Crystal; Space group; Case; Theory; Remark; Result; measured
ScZrTaO6; P4_2nm, tetragonal; (1 0 0)-oriented surface, 9.6 Å thick film; SevenNet-l3i5 (machine-learned potential); -; specific surface energy 1.04 J/m²; -
Cu5As2O10; P-1, triclinic; neutral V(Cu) (site 3 of 3), 34-atom supercell; DFT (r2SCAN); -; "mean outward relaxation of the nearest neighbours around the defect 0.113 angstrom; largest displacement of a host atom 0.323 angstrom"; -
CaTcF6; Fm-3m, cubic; (0 0 1)-oriented surface, 8.3 Å thick film; DFT-LDA; -; specific surface energy 0.37 J/m²; -
Sc3In3Ga2N8; C2/m; neutral In vacancy (site 2 of 2), 48-atom cell; DFT (r2SCAN); -; "net spin magnetization integrated over the cell 3 μ_B; highest spin magnetic moment among all atomic sites 0.412 μ_B"; -
Sc2HfInC; P4/mmm, tetragonal; neutral In(Sc), 30-site supercell, all Δμ = 0 relative to the elemental phases; PET-OMAD-S (machine-learned potential); -; energy of formation 2.33 eV; -
BaAg4Zn4; I4/m; (101) surface, 8.1 Å film; DFT (r2SCAN); -; "mean NN distance 2.663 angstrom; separation of the film's two opposite outermost atomic planes 6.064 angstrom; min. internuclear distance 2.538 angstrom"; -
La2Rh3Zn; R-3m, rhombohedral; neutral Zn(Rh), 24-site supercell, all Δμ = 0 relative to the elemental phases; DFT (r2SCAN); -; energy of formation 0.78 eV; -
ordered Sn0.3125Ge0.625Si0.0625; P3m1, trigonal; neutral Sn(i), 48-atom supercell; DFT (PBEsol); doubtful: a reported test of magnetic order or of stability may not show what is said of it; largest displacement of a host atom 3.250 angstrom; -
Mg3Y3Rh2Zn; P-62m, hexagonal; (10-10)-oriented surface, 19.2 Å thick film; DFT (r2SCAN); -; vacuum work function 3.09 eV; -
A15 molybdenum; -; (0 0 1)-oriented surface, 10.6 Å thick film; DFT (PBEsol); -; vacuum work function 4.20 eV; Mo (bcc, Im-3m): work function 4.53 eV (single crystal, (001) face)
ScZr2As; Cmcm, orthorhombic; Sb(As), 1-in-6 replacement; DFT-LDA; doubtful: it includes the strain energy of another functional's geometry; substitution energy E_sub 1.22 eV; -
AlB2-type TaB2; P6/mmm; Ag substituting for Ta, 1 in 24; DFT (r2SCAN); doubtful; substitution energy E_sub 4.21 eV; -
Ti5Se4; I4/m; (101) surface, 9.7 Å film; DFT-LDA; -; vacuum work function 3.41 eV; -
Hf2Pt2AlSb; Fdd2, orthorhombic; -; DFT (r2SCAN); -; "a-axis length 8.863 angstrom; cell parameter along the b axis 8.863 angstrom; cell parameter along the c axis 12.53 angstrom"; -
Cd2OSe; I-42d, tetragonal; (1 1 0)-oriented surface, 7.9 Å thick film; DFT (r2SCAN); -; specific surface energy 0.55 J/m²; -
Mg2Pb3S3Se2; R-3m, rhombohedral; -; EV93; -; electron effective mass m* 0.34 mₑ; -
La2Pt4AlSi3; C222, orthorhombic; -; DFT (r2SCAN); -; density of states within about 0.4 eV of the Fermi energy 0.510 states/eV per atom; -
Ba3Au2Zn2As4; P-3m1, trigonal; neutral V(As) (3-fold site), 33-site supercell, all Δμ = 0 relative to the elemental phases; optPBE-vdW; doubtful: it includes the strain energy of another functional's geometry; energy of formation 2.23 eV; -
ScPtIn2; Cmcm, orthorhombic; -; HISS; -; density of states within about 0.4 eV of the Fermi energy 0.310 states/eV per atom; -
In2Ga2PAs3; Fmm2; neutral In interstitial, 32-atom cell, from the pure elements; DFT-LDA; doubtful: it includes the strain energy of another functional's geometry; energy of formation 2.93 eV; -
Hf5MnFe4; P4/mmm, tetragonal; -; TM; -; calculated energy gap 0.00 eV; -
WCo5; P-62m, hexagonal; (10-10)-oriented surface, 15.1 Å thick film; DFT (PBEsol); -; vacuum work function 4.61 eV; -
ordered PbS0.8Te0.2; Immm, orthorhombic; -; DFT (r2SCAN); doubtful; electron effective mass m* 0.18 mₑ; -
monoclinic yttrium oxide; -; (0 0 1)-oriented surface, 5.6 Å thick film; HISS; -; electron affinity (EA) 1.39 eV; Y2O3 (Ia-3): electron affinity 1.84 eV